Computed values

Formula  Space group  Method  Result
SrLaAuTe₃  Cmcm  r2SCAN+rVV10  electron density-of-states effective mass 1.1 m_0; effective conduction band density of states (300 K) 2.7e+19 cm^-3; energy offset of the second conduction band from the first 0.00 eV; mh* 0.62 m_0; mdh* 0.76 m_0; effective density of states for holes at T = 300 K 1.7e+19 cm^-3
C₁₁H₁₄N₂O₃  P1  HSE  theoretical bandgap energy 3.4 eV
YPd₁₄Sn  P4/mmm  r²SCAN  ⟨V_Bader⟩(Y) 12.6 Å3; ⟨V_Bader⟩(Pd) 16.0 Å3; ⟨V_Bader⟩(Sn) 15.4 Å3
RbBiCl₁₄  P1  r2SCAN+rVV10 shifted to the HSE06 gap  static refractive index n(0) 1.93; high-frequency dielectric constant 3.72; n at 589 nm 2.01; birefringence in the long-wavelength limit 0.319; 589 nm birefringence 0.388; Abbe's number 15
Sc₃SiN  Pm-3m  r²SCAN  average Bader charge of Sc 1.48 e; average Bader charge of Si -2.38 e; average Bader charge of N -2.06 e
Cs₂LiNp₃S₈  P1  HSE  theoretical bandgap energy 1.4 eV
La6CuSn2  P-62m  r²SCAN  m(Sn) -0.04 μ_B
TaRu₅Ga₄  P4/mmm  r²SCAN  N(EF) including spin-orbit coupling 0.56 per eV per atom
Co₂Ti₃W(PO₄)₆  R3  r2SCAN+U  electron density-of-states effective mass 13 m_0; effective conduction band density of states (300 K) 1.2e+21 cm^-3; energy separation to the next conduction band of the same spin 0.03 eV; energy separation to the opposite-spin conduction band minimum 0.09 eV; mh* 26 m_0; mdh* 8.0 m_0
MgSb  Pbca  r2SCAN+rVV10  convex hull distance ΔE_hull 44 meV per atom; atomisation energy per atom 2.67 eV atom⁻¹; ρ_calc 4.29 g/cm3; formation energy per atom including spin-orbit coupling -0.366 eV atom⁻¹
CaB2S4  Pbcn  HSE  theoretical bandgap energy 3.0 eV
MnCo₅Ge₃  P6₃/mcm  r²SCAN  average Bader charge of Mn 0.61 e; average Bader charge of Co -0.09 e; average Bader charge of Ge -0.06 e